First-principles data

| formula | case | theory | remark | net spin on all the Cl atoms [electrons] | net spin on all the O atoms [electrons] | net spin on all the Sc atoms [electrons] | net spin on all the Zr atoms [electrons] |
|---|---|---|---|---|---|---|---|
| monoclinic zirconia | complex of chlorine on the oxygen site and scandium on the zirconium site, charge +1, spin 1/2, on the O site with 3 Zr at a mean 2.09 Å, about C1 symmetry | DD-PBE0 on HSE06 geometries | this charge is never the stable one | 0.12 | 0.89 | -0.01 | -0.01 |